Calculated properties

compound	case	functional	remark	result
F-terminated α-quartz SiO$_{2}$(0001) (9.7 F/nm²)	etch step (*O)SiF3 + HF(g) → *OH + SiF4(g) (HF breaking the last Si-O back bond; once the site has reacted with 1 HF), lateral cell size: 1.44 nm²	r²SCAN+rVV10	one edge is a state of the slab's back	highest occupied level of the slab (before the step, relative to vacuum) -9.24 eV; lowest unoccupied level of the slab (before the step, relative to vacuum) -2.67 eV; highest occupied level of the slab (after the step, with any gaseous product gone, relative to vacuum) -8.91 eV
clean Si(111)-2×2 with adatoms	reaction SiH3Cl(g) → SiH3* + Cl* (dissociative adsorption; SiH3 goes to the Si rest atom and Cl to the Si adatom) at an adatom and the nearest rest atom (bare Si and bare Si), computational cell spanning 1.54 nm^2	r²SCAN+rVV10	its k-points omit Γ, so the gap may be too wide	highest occupied level of the slab (before the step, relative to vacuum) -5.12 eV; lowest unoccupied level of the slab (before the step, relative to vacuum) -4.34 eV
β-Si$_{3}$N$_{4}$(0001) with OH and NH coverages of 6.0 and 6.0 nm⁻²	etch step (*N)2(*NH)SiF + HF(g) + H2O(g) → (*N)2SiF2···*NH2 + H2O(g) (HF adding across the Si-N back bond (to *NH), with H2O as the proton's relay), lateral cell size: 1.50 nm²	r²SCAN+rVV10	one edge is a state of the slab's back; the surface is metastable, as it has a lower form	highest occupied level of the slab (before the step, relative to vacuum) -6.56 eV; lowest unoccupied level of the slab (before the step, relative to vacuum) -1.94 eV; highest occupied level of the slab (after the step, with any gaseous product gone, relative to vacuum) -6.41 eV
bare α-Al2O3(0001)	reaction InMe3 → InMe2* + Me* (dissociative adsorption), computational cell spanning 1.37 nm^2	r²SCAN+rVV10	-	highest occupied level of the slab (before the step, relative to vacuum) -6.70 eV; lowest unoccupied level of the slab (before the step, relative to vacuum) -1.34 eV
Si$_{0.5}$Ge$_{0.5}$(100)-(2×1) with one H on each dimer atom, after exchanging 1.6 H per nm² for Br	in-plane supercell area: 1.23 nm2	r²SCAN+rVV10	one random arrangement of the alloy; this method missed its lab check on level shifts	highest occupied level of the slab (relative to vacuum) -5.40 eV; lowest unoccupied level of the slab (relative to vacuum) -3.98 eV
H-capped 4H-SiC(000$\bar{1}$)	reaction SiH2Cl2(g) + H* → SiH2Cl* + HCl(g) (exchange with a surface group; the two bonds swap partners) at a surface C atom, computational cell spanning 0.98 nm^2	r²SCAN+rVV10	its k-points omit Γ, so the gap may be too wide	highest occupied level of the slab (before the step, relative to vacuum) -4.18 eV; lowest unoccupied level of the slab (before the step, relative to vacuum) -0.94 eV; highest occupied level of the slab (after the step, with any gaseous product gone, relative to vacuum) -4.84 eV
($\bar{1}$11) surface of monoclinic HfO$_{2}$, bare at first, after ligand exchange of 5.3 O per nm² at a ratio of 2 Cl per O	in-plane supercell area: 1.31 nm2	r²SCAN+rVV10	a rebuilt layer, which a real surface needn't reach	highest occupied level of the slab (relative to vacuum) -8.26 eV; lowest unoccupied level of the slab (relative to vacuum) -4.70 eV
initially bare Ge(100), with buckled dimers (p(2×2)), after adsorbing 3.1 HF per nm²	1.28 nm² cell	HSE06//r²SCAN+rVV10	r2SCAN+rVV10 missed its lab check on level shifts	highest occupied level of the slab (relative to vacuum) -6.30 eV; lowest unoccupied level of the slab (relative to vacuum) -4.53 eV
bare (111)-oriented bixbyite In$_{2}$O$_{3}$ surface	etch step CH3Cl(g) → CH3 (on 1 O) + Cl (on 2 In) (CH3Cl breaking its C-Cl bond), lateral cell size: 1.78 nm²	r²SCAN+rVV10	-	highest occupied level of the slab (before the step, relative to vacuum) -6.52 eV; lowest unoccupied level of the slab (before the step, relative to vacuum) -5.13 eV; change in the cell's outward dipole (at the transition state, from the surface before the step) -0.02 e Å
hydroxylated monoclinic ZrO$_{2}$ ($\bar{1}$11) surface with a bridging OH density of 4.5 nm⁻²	inhibitor layer of bis(dimethylamino)dimethylsilane (bound by SiMe2(NMe2)2 + H* → SiC4H12N* + C2H7N), surface cell area 1.33 nm², 0.8 molecules nm⁻²	r²SCAN+rVV10	-	highest occupied level of the slab (relative to vacuum) -6.00 eV; lowest unoccupied level of the slab (relative to vacuum) -1.59 eV